Calculated properties

[rev-vdW-DF2] TiBr3* on γ-TiAl(110) with Al termination (remark: this method missed its lab check on binding energies): Gibbs free energy change on adsorption (harmonic) at 200 °C and 10 Pa = -1.45 eV, Gibbs free energy change on adsorption (harmonic) at 300 °C and 10 Pa = -1.17 eV, Gibbs free energy change on adsorption (harmonic) at 400 °C and 10 Pa = -0.90 eV
[transition-state theory on optB88-vdW//r2SCAN+rVV10] amorphous Si3N4 with 4.3 NH2 and 4.3 NH per nm², carrying the product of Mo(C6H6)2 → Mo(C6H6)* + C6H6, reaction Mo(C6H6)* + H2 → Mo(H2)* + C6H6 (with the co-reactant's H-H bond parted), surface cell area 1.16 nm², p = 10 Pa (remark: not checked against measurements; a higher saddle may lie on the way; a lower path may exist; a structure isn't fully relaxed; includes a rearrangement of the surface; its edge-sharing tetrahedra may be unusually reactive; its electronic state is in doubt; one patch of a glass that a learned potential made; the adsorbed molecule has a nearly broken bond; the precursor's own reaction is doubtful; the products lie above the transition state; the saddle may be that of another motion; the slab has a lower form; with estimated vibrations): common logarithm of the forward reaction rate coefficient (per second, from the adsorbed state) at 250 °C = -6.7
[RPBE + dilute-defect thermodynamics] rhodium aluminide (RhAl) in Pm-3m, native rhodium interstitial, (Rh-Rh)_Rh dumbbell interstitial, ~⟨101⟩ orientation (remark: not checked against measurements): effective formation energy at 300 °C in the stoichiometric crystal = 6.63 eV, effective defect formation energy E_f,eff from the local Arrhenius slope of concentration at 300 °C, off-stoichiometric with 0.2 at.% excess Al = 7.39 eV, effective defect formation energy E_f,eff from the local Arrhenius slope of concentration at 300 °C, off-stoichiometric with 0.2 at.% excess Rh = 5.87 eV
[PBEsol] interstitial oxygen at an asymmetric 70° grain boundary in hexagonal close-packed ruthenium, boundary planes (10 -6 -4 1)/(8 -6 -2 -9), site no. 71 of 137 in order of increasing energy from a machine-learning potential, 0.99 solutes per nm² (remark: not checked against measurements): energy change on moving the solute from its most stable site in bulk Ru to this site (negative if bound) = -1.07 eV